zinc-blende GaAs in F-43m, O on As's site next to a vacancy of Ga, charge -1, spin 1/2, about Cs symmetry, nucleus: Ga with 4 As at 2.46 to 2.50 Å, 2.47 Å from the atom with the most spin, mean of 2 alike
functional: hybrid DFT (HSE06)
remark: the isotropic part lacks core polarization
⁶⁹Ga isotropic hyperfine coupling: 34.6 MHz
axial hyperfine coupling constant b of ⁶⁹Ga (with A∥ = a + 2b): 11.6 MHz

wurtzite gallium nitride in P6_3mc, interstitial Ti atom, charge +1, spin 3/2, about C3v symmetry, nucleus: Ga with 4 N at 1.94 to 1.95 Å, 5.63 Å from the atom with the most spin, mean of 3 alike
functional: PBEsol on HSE06 geometries
remark: the ground state is unsure; the isotropic part lacks core polarization
⁶⁹Ga isotropic hyperfine coupling: 11.2 MHz
axial hyperfine coupling constant b of ⁶⁹Ga (with A∥ = a + 2b): 0.12 MHz

β-gallium oxide in C2/m, C on the O site, charge +3, spin 1/2, on the O site with 3 Ga at a mean 1.91 Å, about C1 symmetry, nucleus: Ga with 4 O at 1.79 to 1.94 Å, 2.67 Å from the atom with the most spin
functional: PBEsol on HSE06 geometries
remark: this charge is never the stable one; the isotropic part lacks core polarization
⁶⁹Ga isotropic hyperfine coupling: 76.0 MHz
axial hyperfine coupling constant b of ⁶⁹Ga (with A∥ = a + 2b): 5.44 MHz

InGaZnO4 (IGZO) in P2/m, Si–vacancy complex (Si_Ga–V_In), Ga and Zn ordered in rows, charge -1, spin 1/2, on the In site with 6 O at a mean 2.19 Å, about C1 symmetry, nucleus: Ga with 5 O at 1.87 to 2.15 Å, 4.79 Å from the atom with the most spin
functional: DD-PBE0 on HSE06 geometries
remark: the isotropic part lacks core polarization
⁶⁹Ga isotropic hyperfine coupling: -3.57 MHz
axial hyperfine coupling constant b of ⁶⁹Ga (with A∥ = a + 2b): 0.23 MHz